DFT results

Compound; Symmetry; System; Functional; Remark; Result
(-111)-oriented monoclinic HfO2 after surface hydroxylation (2.3 × 10¹⁴ terminal and 2.3 × 10¹⁴ bridging OH groups/cm²); -; "O atom (bonded to C, and to Hf of the surface; accepting an H bond from O) of intact adsorbed 2,2,6,6-tetramethyl-3,5-heptanedione (enol), coverage 0.57 per nm²"; r2SCAN ΔSCF on r2SCAN+rVV10 geometries; "its lab check passed, but had no case like this; at best metastable, as a reacted form is lower"; "O 1s core-level binding energy (CLBE, from the surface's pre-adsorption vacuum level, aligned to one measured peak) 537.35 eV; ΔBE(O 1s) vs. the substrate peak 2.14 eV; initial-state term of ΔEB(O 1s) relative to the substrate line 1.50 eV; ΔBE_final(O 1s) vs. substrate peak 0.64 eV"
freestanding (111)-oriented Hf0.5Zr0.5O2 thin film 6 cation layers thick, cut from the ferroelectric orthorhombic Pca2_1 phase; -; polar axis c, Hf and Zr in alternate planes, with 1 × (OH⁻ added on the positive face and H⁺ added on the negative face), doped with 2 Gd for Hf and 1 O vacancy per 45 Å² cell, dopants in the outermost cation layer at the polarization's negative face; r2SCAN+rVV10; "not checked against measurements; includes a lasting rearrangement of the host"; "average effective coordination number of Gd 6.0; average bond length around gadolinium 2.298 Å; average q_Bader(Gd) 2.12 e; closest Gd···Gd contact distance 3.58 Å; min. V_O–Gd spacing 2.06 Å; average change in host bond vectors far from the dopant sites 0.00 Å"
*NH3 → *NH2 + *H on NH*-precovered Mo(321), 14.4 NH* nm⁻²; -; 1.11 nm² cell; r2SCAN+rVV10//rev-vdW-DF2; "not checked against measurements; the search may have missed a lower arrangement of the layer"; reaction energy E_rxn, non-interacting separate adsorbates -1.51 eV
Mo3Al; Pm-3n; bismuth diffusion by exchange with a vacancy, on Mo's site, paired with a vacancy of Mo; PBEsol on r2SCAN geometries; not checked against measurements; vacancy–solute binding energy, positive for attraction 2.31 eV